Hf2 In1 Ti1 (P4/mmm); DFT (r2SCAN); unscreened intraband plasma energy 2.39 eV; lowest bare plasma energy over all polarisations 1.99 eV; position of the lowest plasmon resonance 15.58 eV; αs (opaque sample) 47 %; daylight transmittance of a 10 nm film 27 %; hyperbolic bandwidth 0.00 eV
Co1 Ge2 La1 Ru1 (I-4m2); DFT (r2SCAN); unscreened intraband plasma energy 3.76 eV; lowest bare plasma energy over all polarisations 2.93 eV; position of the lowest plasmon resonance 14.18 eV; αs (opaque sample) 50 %; daylight transmittance of a 10 nm film 29 %; hyperbolic bandwidth 0.00 eV
Cd1 Dy2 Ge2 (P4/mbm); DFT (r2SCAN); unscreened intraband plasma energy 2.98 eV; lowest bare plasma energy over all polarisations 2.73 eV; position of the lowest plasmon resonance 14.84 eV; αs (opaque sample) 51 %; daylight transmittance of a 10 nm film 21 %; hyperbolic bandwidth 0.00 eV
Ga4 Rh1 Y1 (Pmma); DFT (r2SCAN); unscreened intraband plasma energy 3.02 eV; lowest bare plasma energy over all polarisations 2.83 eV; position of the lowest plasmon resonance 14.64 eV; αs (opaque sample) 42 %; daylight transmittance of a 10 nm film 14 %; hyperbolic bandwidth 0.00 eV
Co1 Ge3 Nd1 (I4mm); DFT (r2SCAN); unscreened intraband plasma energy 3.55 eV; lowest bare plasma energy over all polarisations 3.46 eV; position of the lowest plasmon resonance 16.19 eV; αs (opaque sample) 42 %; daylight transmittance of a 10 nm film 17 %; hyperbolic bandwidth 0.00 eV
YNbRu2 (P4/mmm); DFT (r2SCAN); unscreened intraband plasma energy 3.72 eV; lowest bare plasma energy over all polarisations 3.42 eV; position of the lowest plasmon resonance 11.34 eV; αs (opaque sample) 43 %; daylight transmittance of a 10 nm film 14 %; hyperbolic bandwidth 0.00 eV
Bi2 In3 Sn2 (Immm); r2SCAN+rVV10; unscreened intraband plasma energy 7.72 eV; lowest bare plasma energy over all polarisations 7.00 eV; position of the lowest plasmon resonance 12.16 eV; localised surface plasmon Q factor (−ε1/ε2) for 633 nm light 0.94; αs (opaque sample) 19 %; daylight transmittance of a 10 nm film 12 %
In3 Ir1 Si2 Y3 (P-62m); DFT (r2SCAN); unscreened intraband plasma energy 2.89 eV; lowest bare plasma energy over all polarisations 2.74 eV; position of the lowest plasmon resonance 13.99 eV; αs (opaque sample) 52 %; daylight transmittance of a 10 nm film 22 %; hyperbolic bandwidth 0.00 eV
La6NiSn2 (Fm-3m); DFT (r2SCAN); unscreened intraband plasma energy 2.99 eV; position of the lowest plasmon resonance 9.55 eV; localised surface plasmon Q factor (−ε1/ε2) for 633 nm light 0.20; αs (opaque sample) 42 %; daylight transmittance of a 10 nm film 31 %; mean interband ε″ (800–2500 nm) 40
CaLaAu2 (P21/m); DFT (r2SCAN); unscreened intraband plasma energy 3.29 eV; lowest bare plasma energy over all polarisations 2.97 eV; position of the lowest plasmon resonance 11.16 eV; localised surface plasmon Q factor (−ε1/ε2) for 633 nm light 0.63; αs (opaque sample) 41 %; daylight transmittance of a 10 nm film 47 %
C1 Ti3 (Immm); DFT (r2SCAN); unscreened intraband plasma energy 3.50 eV; lowest bare plasma energy over all polarisations 3.03 eV; αs (opaque sample) 48 %; daylight transmittance of a 10 nm film 27 %; mean interband ε″ (800–2500 nm) 25
TiCuZn2 (P4/mmm); DFT (r2SCAN); unscreened intraband plasma energy 5.43 eV; lowest bare plasma energy over all polarisations 4.29 eV; position of the lowest plasmon resonance 14.80 eV; localised surface plasmon Q factor (−ε1/ε2) for 633 nm light 0.05; αs (opaque sample) 40 %; daylight transmittance of a 10 nm film 31 %
Mo1 Re1 Ti1 (Cmcm); DFT (r2SCAN); unscreened intraband plasma energy 5.81 eV; lowest bare plasma energy over all polarisations 4.46 eV; position of the lowest plasmon resonance 12.83 eV; αs (opaque sample) 40 %; daylight transmittance of a 10 nm film 15 %; hyperbolic bandwidth 0.00 eV
In1 Ni2 Si4 Y4 (C2/m); DFT (r2SCAN); unscreened intraband plasma energy 2.48 eV; lowest bare plasma energy over all polarisations 1.96 eV; position of the lowest plasmon resonance 15.16 eV; αs (opaque sample) 48 %; daylight transmittance of a 10 nm film 24 %; hyperbolic bandwidth 0.00 eV
Ag1 Au6 Ba2 Sn1 (C2/m); DFT (r2SCAN); unscreened intraband plasma energy 3.08 eV; lowest bare plasma energy over all polarisations 2.08 eV; localised surface plasmon Q factor (−ε1/ε2) for 633 nm light 0.55; αs (opaque sample) 38 %; daylight transmittance of a 10 nm film 33 %; hyperbolic bandwidth 0.00 eV
Al8 Rh1 Y2 (P4/mmm); DFT (r2SCAN); unscreened intraband plasma energy 4.75 eV; lowest bare plasma energy over all polarisations 3.27 eV; position of the lowest plasmon resonance 15.65 eV; αs (opaque sample) 42 %; daylight transmittance of a 10 nm film 19 %; hyperbolic bandwidth 0.00 eV
Sc2NiPd (P4/mmm); DFT (r2SCAN); unscreened intraband plasma energy 6.26 eV; position of the lowest plasmon resonance 12.01 eV; localised surface plasmon Q factor (−ε1/ε2) for 633 nm light 0.32; αs (opaque sample) 39 %; daylight transmittance of a 10 nm film 49 %; hyperbolic bandwidth 0.00 eV
As1 Te4 Y5 (I4/mmm); r2SCAN+rVV10; unscreened intraband plasma energy 3.76 eV; lowest bare plasma energy over all polarisations 1.58 eV; position of the lowest plasmon resonance 16.14 eV; αs (opaque sample) 56 %; daylight transmittance of a 10 nm film 62 %; hyperbolic bandwidth 0.53 eV
Al5 Hf1 Pd2 (I4/mmm); DFT (r2SCAN); unscreened intraband plasma energy 3.98 eV; lowest bare plasma energy over all polarisations 2.86 eV; position of the lowest plasmon resonance 17.11 eV; αs (opaque sample) 43 %; daylight transmittance of a 10 nm film 17 %; hyperbolic bandwidth 0.00 eV
Cu1 Te1 (C2/m); DFT (r2SCAN); unscreened intraband plasma energy 4.47 eV; lowest bare plasma energy over all polarisations 3.14 eV; position of the lowest plasmon resonance 3.13 eV; width of the transparent window on the high-energy side of the plasmon 0.00 eV; localised surface plasmon Q factor (−ε1/ε2) for 633 nm light 0.66; αs (opaque sample) 50 %
CaY4Se5 (I4/m); DFT (r2SCAN); unscreened intraband plasma energy 5.06 eV; lowest bare plasma energy over all polarisations 4.70 eV; position of the lowest plasmon resonance 2.40 eV; width of the transparent window on the high-energy side of the plasmon 0.04 eV; localised surface plasmon Q factor (−ε1/ε2) for 633 nm light 2.0; αs (opaque sample) 36 %
Bi1 Ca1 Rh1 (Pnma); DFT (r2SCAN); unscreened intraband plasma energy 3.49 eV; lowest bare plasma energy over all polarisations 3.06 eV; position of the lowest plasmon resonance 12.73 eV; αs (opaque sample) 48 %; daylight transmittance of a 10 nm film 44 %; hyperbolic bandwidth 0.00 eV
Ni3 Si2 Zr1 (P6/mmm); DFT (r2SCAN); unscreened intraband plasma energy 4.03 eV; lowest bare plasma energy over all polarisations 2.93 eV; position of the lowest plasmon resonance 19.42 eV; αs (opaque sample) 48 %; daylight transmittance of a 10 nm film 30 %; hyperbolic bandwidth 0.00 eV
Ba2 Bi1 Pt4 Sn3 (P-4m2); DFT (r2SCAN); unscreened intraband plasma energy 3.90 eV; lowest bare plasma energy over all polarisations 2.24 eV; position of the lowest plasmon resonance 11.65 eV; localised surface plasmon Q factor (−ε1/ε2) for 633 nm light 0.61; αs (opaque sample) 39 %; daylight transmittance of a 10 nm film 37 %